Simulation summary

Crystal  System  Theory  Remark  Result
gaseous GeCl2(NCMe)  name: (acetonitrile)dichlorogermanium  ωB97X-D3(BJ)  -  net atomic charge of germanium in the Hirshfeld scheme 0.30 e; partial charge per Cl atom (Hirshfeld) -0.25 e; Hirshfeld charge on the acetonitrile ligand 0.20 e
gaseous GeH2Br2⁻  doublet, anion of: dibromogermane  ωB97X-D3(BJ)  -  net atomic charge of germanium in the Hirshfeld scheme 0.06 e; partial charge per H atom (Hirshfeld) -0.10 e; partial charge per Br atom (Hirshfeld) -0.43 e; Hirshfeld ρ_s(Ge) 0.54; Hirshfeld N_α − N_β for each H atom 0.04; Hirshfeld N_α − N_β for each Br atom 0.19
gaseous GeF(OH)2⁺  singlet, cation of: fluorodihydroxogermanium  ωB97X-D3(BJ)  -  net atomic charge of germanium in the Hirshfeld scheme 1.02 e; net atomic charge of fluorine in the Hirshfeld scheme -0.12 e; Hirshfeld charge on each OH ligand 0.05 e
gaseous GeCl3(OAc)⁻  doublet, anion of: (acetato)trichlorogermane  ωB97X-D3(BJ)  -  net atomic charge of germanium in the Hirshfeld scheme 0.30 e; lowest Cl Hirshfeld atomic charge -0.33 e; most positive Hirshfeld charge on a single Cl atom -0.27 e; Hirshfeld charge on the acetato ligand -0.37 e; Hirshfeld ρ_s(Ge) 0.44; least positive Hirshfeld spin population of any chlorine atom 0.07
gaseous GeMe(NH2)⁻  doublet, anion of: amido(methyl)germanium  ωB97X-D3(BJ)  more diffuse functions might bind the anion more; the ion is at best metastable  net atomic charge of germanium in the Hirshfeld scheme -0.38 e; methyl ligand Hirshfeld charge q(Me) -0.31 e; total Hirshfeld charge of the coordinated NH2 group -0.31 e; Hirshfeld ρ_s(Ge) 0.82; Hirshfeld-partitioned spin population of the methyl fragment 0.09; Hirshfeld spin population ρ_s(amido) 0.09
gaseous GeMe(OH)2⁻  singlet, anion of: dihydroxo(methyl)germanium  ωB97X-D3(BJ)  -  net atomic charge of germanium in the Hirshfeld scheme -0.04 e; methyl ligand Hirshfeld charge q(Me) -0.29 e; Hirshfeld charge on each OH ligand -0.34 e
gaseous GeHBr3⁺  doublet, cation of: tribromogermane  ωB97X-D3(BJ)  -  net atomic charge of germanium in the Hirshfeld scheme 0.45 e; net atomic charge of hydrogen in the Hirshfeld scheme 0.04 e; lowest Br Hirshfeld atomic charge 0.08 e; most positive Hirshfeld charge on a single Br atom 0.22 e; Hirshfeld ρ_s(Ge) 0.01; Hirshfeld ρ_s(H) 0.00
gaseous GeBr4⁺  doublet, cation of: germanium tetrabromide  ωB97X-D3(BJ)  -  net atomic charge of germanium in the Hirshfeld scheme 0.39 e; lowest Br Hirshfeld atomic charge 0.09 e; most positive Hirshfeld charge on a single Br atom 0.22 e; Hirshfeld ρ_s(Ge) 0.01; least positive Hirshfeld spin population of any bromine atom -0.01; max. Hirshfeld spin on any one Br atom 0.50